Simulation summary

β-Si3N4(0001) surface terminated with 6.0 OH nm⁻² and 6.0 NH nm⁻², reaction O-H* + HfI4 → O-HfI3* + HI, 1.50 nm² cell, gas at 10 Pa / transition-state theory on ωB97M-V//r2SCAN+rVV10 (remark: r2SCAN+rVV10 missed its lab check on sticking probabilities; a lower path may exist; includes a surface proton's move; the slab has a lower form) / log10(r_net / s⁻¹) per site at 150 °C, competing reactions neglected -7.1 / log10(r_net / s⁻¹) per site at 250 °C, competing reactions neglected -3.2 / log10(r_net / s⁻¹) per site at 350 °C, competing reactions neglected -1.0 / log10(r_net / s⁻¹) per site at 450 °C, competing reactions neglected -0.8
hydroxylated ZrO2(-111) in the monoclinic phase, with 4.5 bridging OH/nm², reaction [C6H5N]H* + HfCl4 → [C6H5N]HfCl3* + HCl at a full inhibitor layer of aniline (bound by aniline + OH* → C6H6N* + H2O; 2.3 per nm²), 1.33 nm² cell, gas at 10 Pa / transition-state theory on ωB97M-V//r2SCAN+rVV10 (remark: not checked against measurements; a higher saddle may lie on the way; from a constrained structure, not a true saddle; the true top may be higher; with estimated vibrations) / log10(r_net / s⁻¹) per site at 150 °C, competing reactions neglected -4.4 / log10(r_net / s⁻¹) per site at 250 °C, competing reactions neglected -1.1 / log10(r_net / s⁻¹) per site at 350 °C, competing reactions neglected 1.2